At the DFT-r2SCAN level, wurtzite AlN with Mg on 25% of the cation sites and Zr on 25% of the cation sites, with the dopants confined to every second basal plane (stress-free, Al24Mg12Zr12N48 cell, single domain) (remark: not checked against measurements) shows a piezoelectric constant e33 of 1.97 C/m², a piezoelectric constant e31 of -0.51 C/m², a piezoelectric constant e15 of -0.39 C/m² and a piezoelectric constant e31,f of a clamped film of -1.64 C/m². At the DFT-HSE06 level, Ga-substituted polar orthorhombic Hf0.25Zr0.75O2 with Ga on 12.5% of cation sites and 3.12% of the O sites vacant to compensate it (0 GPa, Zr21Hf7Ga4O62 quasirandom supercell, single configuration, single domain, 1-axis on the long axis, 3-axis on the polarization vector as defined from cubic fluorite) (remark: not checked against measurements; the polar phase is strongly distorted) shows a piezoelectric constant e33 of -1.37 C/m², a piezoelectric constant e31 of -1.38 C/m², a piezoelectric constant e32 of -1.78 C/m², a piezoelectric constant e15 of -0.15 C/m² and a piezoelectric constant e24 of 0.67 C/m². According to DFT-HSE06, (Be, Hf)-codoped w-GaN with Be on 4.17% and Hf on 4.17% of cation sites (zero pressure, one Ga44Be2Hf2N48 SQS, single-domain state) (remark: not checked against measurements) has a piezoelectric constant e33 of 0.83 C/m², a piezoelectric constant e31 of -0.40 C/m², a piezoelectric constant e15 of -0.27 C/m² and a piezoelectric constant e31,f of a clamped film of -0.62 C/m². According to DFT (LDA), polar orthorhombic (Pca21) Hf0.5Zr0.5O2 with La on 9.38% of the cation sites and V on 9.38% of the cation sites (0 GPa, Hf13Zr13La3V3O64 quasirandom supercell, single configuration, single domain, 1-axis on the long axis, 3-axis on the polarization vector as defined from cubic fluorite) (remark: not checked against measurements; functionals disagree widely) has a piezoelectric constant e33 of -1.68 C/m². According to DFT-PBEsol, Gd-substituted polar orthorhombic Hf0.75Zr0.25O2 with Gd on 6.25% of cation sites and 1.56% of the O sites vacant to compensate it (0 GPa, Hf23Zr7Gd2O63 quasirandom supercell, single configuration, single domain, 1-axis on the long axis, 3-axis on the polarization vector as defined from cubic fluorite) (remark: not checked against measurements) has a piezoelectric constant e33 of -1.35 C/m², a piezoelectric constant e31 of -1.30 C/m², a piezoelectric constant e32 of -1.44 C/m², a piezoelectric constant e15 of -0.19 C/m² and a piezoelectric constant e24 of 0.68 C/m². According to DFT-r2SCAN, ZrO2 (polar orthorhombic, No. 29) doped with Y on 3.12% of cation sites and H on 1.56% of anion sites (0 GPa, Zr31YO63H quasirandom supercell, single configuration, single domain, 1-axis on the long axis, 3-axis on the polarization vector as defined from cubic fluorite) (remark: not checked against measurements) has a piezoelectric constant e33 of -1.42 C/m², a piezoelectric constant e31 of -1.82 C/m², a piezoelectric constant e32 of -1.84 C/m², a piezoelectric constant e15 of -0.28 C/m² and a piezoelectric constant e24 of 0.71 C/m². According to DFT-r2SCAN, HfO2:S in the polar Pca21 orthorhombic phase, 1.56% anion-site substitution (fully relaxed Hf32O63S supercell, single-domain, x_1 along the long axis and x_3 along P, with P referenced to fluorite) (remark: not checked against measurements) has a piezoelectric constant e33 of -1.39 C/m², a piezoelectric constant e31 of -1.81 C/m², a piezoelectric constant e32 of -1.51 C/m², a piezoelectric constant e15 of -0.29 C/m² and a piezoelectric constant e24 of 0.66 C/m². At the r2SCAN+rVV10 level, polar orthorhombic (Pca21) Hf0.5Zr0.5O2 with Sc on 6.25% of the cation sites and P on 6.25% of the cation sites (0 GPa, Hf14Zr14Sc2P2O64 quasirandom supercell, single configuration, single domain, 1-axis on the long axis, 3-axis on the polarization vector as defined from cubic fluorite) (remark: not checked against measurements; linear only in small strains; functionals disagree widely) shows a piezoelectric constant e33 of -0.55 C/m².